[r2SCAN] molybdenum (Mo) in Im-3m, No. 229, ordered alloy formed by replacing 1 out of every 16 Mo atoms with Sb, uncharged Mo15Sb ordered cell, symmetry Pm-3m, pulled along [100] under uniaxial stress: separation of the neighboring molybdenum atoms pulled apart most under tensile loading to 0% strain = 3.228 Å, separation of the neighboring molybdenum atoms pulled apart most under tensile loading to 1% strain = 3.264 Å, separation of the neighboring molybdenum atoms pulled apart most under tensile loading to 2.5% strain = 3.318 Å, separation of the neighboring molybdenum atoms pulled apart most under tensile loading to 5% strain = 3.412 Å, separation of the neighboring molybdenum atoms pulled apart most under tensile loading to 7.5% strain = 3.507 Å, separation of the neighboring molybdenum atoms pulled apart most under tensile loading to 10% strain = 3.604 Å